dolomite-type CaB2SnO6: theory against experiment

### Lattice constant a
| source | value | notes |
|---|---|---|
| PBEsol | 4.877 Å | calculated |
| r2SCAN | 4.868 Å | calculated |
| PBE | 4.919 Å | calculated |
| experiment | 4.86 Å | - |